Q: What does DFT-r2SCAN give for the 121Sb Mössbauer spectrum of MnSbO4 (space group Cmmm)?
A: The δ(Sb) relative to InSb is 7.96 mm/s, the Sb quadrupole coupling constant is 3.30 mm/s, the V<sub>zz</sub>(Sb) is -7.53 ×10²¹ V/m² and the (V<sub>xx</sub> − V<sub>yy</sub>)/V<sub>zz</sub> at the Sb site is 0.21.